First-principles data

Within HSEsol+SOC, PbCdGeO4 [Pmc21] ((100) plane strained biaxially by +0.8%) (remark: doubtful) is found to have a calculated bandgap energy of 0.4 eV.
Within DFT-HSE06, Zr5HfC3N3 [P3m1] is found to have a calculated bandgap energy of 0.0 eV.
Within DFT-HSE06, TiW3N4 [P-6m2] is found to have a calculated bandgap energy of 0.0 eV.
Within r2SCANh, BiNaK2 [P63/mmc] ((0001) plane strained biaxially by -2%) is found to have a calculated bandgap energy of 0.7 eV.
Within DFT-PBEsol, VLi2CsO4 [I-42m] is found to have a calculated bandgap energy of 3.2 eV.
Within rev-vdW-DF2, AlYSn2 [I4/mmm] is found to have a calculated bandgap energy of 0.0 eV.
GeSb2Se2Te2 [R-3m] was studied in DFT-HSE06, where its calculated bandgap energy equals 0.0 eV.
Co2IrNb [P4/mmm] was studied in HSEsol, where its calculated bandgap energy equals 0.0 eV.
Sb2Se2Te [R-3m] was studied in r2SCAN+D3(BJ), where its calculated bandgap energy equals 0.5 eV.
Within HISS, Ga2RhV5 [P-4m2] is found to have a calculated bandgap energy of 0.0 eV.
SnAlV6 [Amm2] was studied in DFT-HSE06, where its calculated bandgap energy equals 0.0 eV.
Within HISS, SnCdCuAgSeS3 [P1] ((010) plane strained biaxially by +1.5%) is found to have a calculated bandgap energy of 1.6 eV.
Ag2CuC3N3S3 [Cm] (+3.6% (001) biaxial strain, out-of-plane dimension fixed) was studied in HSE12s, where its calculated bandgap energy equals 3.4 eV.
Within rSCAN, MoTa4NbC6 [P3m1] is found to have a calculated bandgap energy of 0.0 eV.
In experiments on AlCuTe2 (I-42d), the band gap is 2.06 eV. chalcopyrite AlCuTe2 was studied in DFT-HSE06, where its calculated bandgap energy equals 2.2 eV.
Within DFT-HSE06, RuNiPd8V2 [C2/m] (ε_[010] = +0.8%, uniaxial) is found to have a calculated bandgap energy of 0.0 eV.
AlBP2 [R3m] (+2% uniaxial strain along [0001], other dimensions held) was studied in WC, where its calculated bandgap energy equals 0.4 eV.
LiYSSe [Cmm2] was studied in DD-r2SCANH, where its calculated bandgap energy equals 3.4 eV.
full-Heusler TaFe2Al [Fm-3m] (at 16 GPa) was studied in DFT-HSE06, where its calculated bandgap energy equals 1.7 eV.
TiW2Si2C5 [R3m] (ε_[0001] = +3%, uniaxial) was studied in DFT-HSE06, where its calculated bandgap energy equals 0.0 eV.
BiRh4Zr4Sb3 [P-43m] was studied in DFT-r2SCAN, where its calculated bandgap energy equals 1.3 eV.
Ta3In [P4/mmm] (+2.4% uniaxial strain along [001], other dimensions held) was studied in HSE12s, where its calculated bandgap energy equals 0.0 eV.
VGaO4 [Cmcm] was studied in TASK, where its calculated bandgap energy equals 3.9 eV.
Within DFT-HSE06, ScBiSbInO6 [R3] (at 2 GPa) is found to have a calculated bandgap energy of 4.3 eV.